First-principles data

Calculations on the band of the Mo-O stretch of O bonded to Hf and Mo (one mode per cell) at the reacting site after the step O-H* + MoO2Cl2 → O-MoO2Cl* + HCl on (001) facet of monoclinic HfO2 hydroxylated to 7.6 bridging OH sites per nm² (cell area 1.1 nm²) with rev-vdW-DF2 (remark: such values missed their lab check in r2SCAN+rVV10; the product may have lower forms) yield a harmonic frequency of 847 cm^-1.